Simulation summary

At the RPBE level, the Mg–vacancy pair moving on the Cu sublattice in Cu (path: the lowest for long-range travel) shows a migration barrier of 0.69 eV.

At the PBEsol level, surface V_Al on RuAl(211) (CsCl prototype, Al/Ru termination) (ideal cut) (remark: the same calculation in r2SCAN missed its lab check on pure metals' adatoms; its lowest form is Ru vacancy plus Ru on Al's site; a lower path may exist; this ideal face wouldn't be stable in equilibrium; uses lower magnetic states in which it wasn't relaxed) shows a migration barrier (across [01-1]) of 3.24 eV, an activation energy of diffusion, formation plus migration (across [01-1], stoichiometric crystal at 300 °C) of 3.41 eV, a migration barrier counted from the lowest metastable state on its path (across [01-1]) of 2.97 eV and a saddle-point energy relative to the unreconstructed defect (across [01-1]) of 1.99 eV.

At the PBEsol level, V_Ni on NiAl(210) (CsCl prototype, Al termination) (ideal cut, lowest-energy termination) (remark: the same calculation in r2SCAN missed its lab check on pure metals' adatoms) shows a migration barrier (along [001]) of 1.28 eV and an activation energy of diffusion, formation plus migration (along [001], stoichiometric crystal at 300 °C) of 1.78 eV.

At the r2SCAN level, Co diffusion by exchange with a vacancy in TaN in P-6m2, hexagonal (on Ta's site, paired with a vacancy of Ta) (remark: not checked against measurements; activation energies built on it missed their lab check) shows a migration barrier (within the (001) plane) of 3.00 eV, a upper bound on the migration barrier (in all three dimensions) of 4.39 eV and a top of the highest hop in which the guest moves (above the lowest guest-vacancy pair) of 1.50 eV.

At the RPBE level, diffusion of the Sc self-interstitial along the Σ5 (310)[001] symmetric tilt grain boundary in L12 Al3Sc (remark: not checked against measurements; the defect's lowest form includes an antisite, and might come apart; a path might leave an antisite behind) shows a migration barrier (along [001]) of 1.86 eV, a migration barrier (along [1-30]) of 2.88 eV, a migration barrier in the easiest direction minus the bulk's of 1.07 eV and a migration barrier in the easiest direction minus the bulk's, plus the segregation energy of -2.03 eV.

At the r2SCAN level, Mn$_\text{i}$ migration in monoclinic ZrO$_2$ in P2$_1$/c, monoclinic (path: the lowest for long-range travel along one line, charge +3) (remark: not checked against measurements) shows a migration barrier of 2.69 eV.

At the r2SCAN level, diffusion of the Co self-interstitial along the coincidence interface of CoAl(110) with Si-terminated 3C-SiC(111) (matched at 8:11 surface cells, rotated by 12.4°, SiC strained by 3.1% and -3.3%) (remark: this method missed its lab check; an idealized interface; the host has moments that may be an artifact; not relaxed in its magnetic state; the interface was relaxed in a higher electronic state) shows a migration barrier (along [001]) of 2.30 eV, a migration barrier (along [1-10]) of 2.03 eV, a migration barrier in the easiest direction minus the bulk's of 1.45 eV and a migration barrier in the easiest direction minus the bulk's, plus the segregation energy of -3.52 eV.

According to r2SCAN, Li diffusion by exchange with a vacancy in TiSi$_2$ in Fddd, orthorhombic (on Si's site, paired with a vacancy of Si, axes a < b < c) (remark: not checked against measurements; activation energies built on it missed their lab check) has a migration barrier (in all three dimensions) of 1.13 eV and a top of the highest hop in which the guest moves (above the lowest guest-vacancy pair) of 0.14 eV.

At the HSE06 level, the Be–vacancy pair moving on the Ga sublattice in monoclinic Ga$_2$O$_3$ (path: the lowest for long-range travel along one line, charge -4) (remark: the pair may not be bound; not checked against measurements) shows a migration barrier of 1.70 eV.

At the PBEsol level, Cu migration by the interstitial mechanism in ZrSiO4 in I41/amd (path: the lowest for long-range travel along one line, charge +1) (remark: not checked against measurements) shows a migration barrier of 0.04 eV, a migration volume (positive if pressure raises the barrier) of 0.4 Å³, a slope of the migration barrier with tensile biaxial strain in the (001) plane of -12 meV/%, a slope of the migration barrier with tensile strain under uniaxial stress along [100] (minimum over orientations) of -8 meV/% and a slope of the migration barrier with tensile strain under uniaxial stress along [100] (maximum over orientations) of -3 meV/%.

At the RPBE level, the silicon adatom on the mixed calcium–silicon termination of CrB-type CaSi(001) (ideal cut) (remark: the same calculation in r2SCAN missed its lab check on pure metals' adatoms; this ideal face wouldn't be stable in equilibrium) shows a migration barrier (along [100]) of 1.38 eV.

According to r2SCAN, Mo migration by the vacancy mechanism in TiB2 in P6/mmm (on Ti's site, paired with a vacancy of Ti) (remark: not checked against measurements; activation energies built on it missed their lab check) has a migration barrier (within the (001) plane) of 7.29 eV, a upper bound on the migration barrier (in all three dimensions) of 9.70 eV and a top of the highest hop in which the guest moves (above the lowest guest-vacancy pair) of 7.29 eV.

According to RPBE, the Si adatom on Si/Ta-terminated CuAl2-type Ta2Si(110) (ideal cut, lowest-energy termination) (remark: the same calculation in r2SCAN missed its lab check on pure metals' adatoms; this ideal face wouldn't be stable in equilibrium) has a migration barrier (along [001]) of 0.97 eV and a migration barrier (across [001]) of 0.97 eV.

At the r2SCAN level, the Pt vacancy on Al/Pt-terminated fluorite PtAl2(110) (ideal cut) (remark: this method missed its lab check on pure metals' adatoms; a lower path may exist; may not be converged with the cell's size; this ideal face wouldn't be stable in equilibrium) shows a migration barrier (along [-110]) of 1.58 eV and an activation energy of diffusion, formation plus migration (along [-110], stoichiometric crystal at 300 °C) of 2.57 eV.

At the RPBE level, the Si vacancy on Si-terminated fluorite NiSi2(111) (ideal cut, lowest-energy termination) (remark: the same calculation in r2SCAN missed its lab check on pure metals' adatoms; this ideal face wouldn't be stable in equilibrium) shows a migration barrier of 1.03 eV.

At the r2SCAN level, Si migration by the interstitial mechanism in Ta2N in P-31m (remark: not checked against measurements) shows a migration barrier (within the (001) plane) of 2.22 eV, a migration barrier (in all three dimensions) of 3.02 eV, a solution energy at the highest saddle (against bulk Si) of 6.54 eV, an energy of the true interstitial above the lowest form, where it takes a host atom's site of 0.41 eV and a migration barrier as a true interstitial, never resting on a host atom's site of 1.81 eV.

According to RPBE, the Si atom adsorbed on the Si termination of CrB-type YSi(110) (ideal cut, lowest-energy termination) (remark: the same calculation in r2SCAN missed its lab check on pure metals' adatoms; uses lower magnetic states in which it wasn't relaxed; this ideal face wouldn't be stable in equilibrium) has a migration barrier (along [001]) of 0.89 eV, an activation energy of diffusion, formation plus migration (along [001], stoichiometric crystal at 300 °C) of 1.40 eV, a migration barrier (across [001]) of 1.37 eV and an activation energy of diffusion, formation plus migration (across [001], stoichiometric crystal at 300 °C) of 1.88 eV.

At the DD-PBE0 level, diffusion of the pair of substitutional Ge and a vacancy on Si sites along the Σ19 (331)[1-10] symmetric tilt grain boundary in diamond-cubic Si (charge 0) (remark: not checked against measurements; not relaxed in its magnetic state; its electronic state is unsure) shows a migration barrier (along [1-10]) of 1.42 eV, a migration barrier (along [11-6]) of 1.92 eV, a migration barrier in the easiest direction minus the bulk's of 0.85 eV and a migration barrier in the easiest direction minus the bulk's, plus the segregation energy of -0.14 eV.

According to HSE06, S migration by the interstitial mechanism in 4H-SiC in P63mc (path: the lowest for long-range travel within one plane, charge 0) (remark: not checked against measurements) has a migration barrier of 1.43 eV.

At the optB86b-vdW on r2SCAN geometries level, Zn migration by the interstitial mechanism in TiC in Fm-3m (remark: not checked against measurements) shows a migration barrier (in all three dimensions) of 2.73 eV, a solution energy at the highest saddle (against bulk Zn) of 8.55 eV, an energy of the true interstitial above the lowest form, where it takes a host atom's site of 1.07 eV and a migration barrier as a true interstitial, never resting on a host atom's site of 1.66 eV.

At the RPBE level, diffusion of the Co self-interstitial along the Σ3 (112)[1-10] symmetric tilt grain boundary in fluorite CoSi2 (remark: not checked against measurements; a path might leave an antisite behind) shows a migration barrier (along [11-1]) of 2.83 eV.

At the r2SCAN level, N$_\text{i}$ migration in anatase (TiO$_2$) (path: the lowest for long-range travel, charge +3) (remark: not checked against measurements) shows a migration barrier of 1.62 eV, a migration volume (positive if pressure raises the barrier) of 0.3 Å³, a slope of the migration barrier with tensile biaxial strain in the (001) plane of 25 meV/%, a slope of the migration barrier with tensile strain under uniaxial stress along [100] (minimum over orientations) of -57 meV/% and a slope of the migration barrier with tensile strain under uniaxial stress along [100] (maximum over orientations) of 77 meV/%.

According to r2SCAN, Si diffusion by exchange with a vacancy in Ir in Fm-3m, cubic (on Ir's site, paired with a vacancy of Ir) (remark: not checked against measurements) has a migration barrier (in all three dimensions) of 1.70 eV, a top of the highest hop in which the guest moves (above the lowest guest-vacancy pair) of 0.09 eV and a solute-vacancy binding energy (positive if they attract) of 0.15 eV.

At the RPBE level, a Rh vacancy in RhSi in Pnma, orthorhombic (remark: the same calculation in r2SCAN missed its lab check on diffusion in compounds; a lower path may exist) shows a migration barrier (along a) of 2.38 eV, an activation energy of diffusion, formation plus migration (along a, stoichiometric crystal at 300 °C) of 4.34 eV, a migration barrier (along b) of 2.52 eV, an activation energy of diffusion, formation plus migration (along b, stoichiometric crystal at 300 °C) of 4.48 eV, a migration barrier (along c) of 3.04 eV and an activation energy of diffusion, formation plus migration (along c, stoichiometric crystal at 300 °C) of 5.00 eV.